Computed values

Formula	System	Method	Remark	Segregation energy from the film center, negative if favorable [eV per Nb]
a free-standing (001) film of 6 cation layers cut from polar orthorhombic (Pca21) HfO2	polar axis c, 1×2 cell, with 2 × (OH⁻ added on the positive face and H⁺ added on the negative face), doped with 1 Nb for Hf and 1 N for O per 52 Å² cell, dopants in the outermost cation layer at the polarization's negative face	LDA on r2SCAN+rVV10 geometries	the same calculation in r2SCAN+rVV10 missed its lab check	-1.187
unsupported (001) nanosheet comprising 6 cationic layers of orthorhombic Pca21-ZrO2	polar c axis, 1 × 2 in-plane cell, 2 OH⁻/H⁺ pairs (OH⁻ added to the positive face, H⁺ to the negative face), Nb_Zr and N_O co-doping at 1 and 1 per 53 Å² cell, dopants at the positive face in its outermost cation layer	r2SCAN+rVV10	this method missed its lab check; includes a lasting rearrangement of the host	-1.122